DFT results

CoHf2Te2 (C2/m); r2SCAN+rVV10; ΔHf -0.35 eV per atom
Sc2W3N6 (Cm); DFT (r2SCAN); ΔHf -1.26 eV per atom
Y4Pt9Al27 (C2/m); DFT (r2SCAN); ΔHf -0.85 eV per atom
BaIr2O6 (P-31m); DFT (r2SCAN); ΔHf -1.41 eV per atom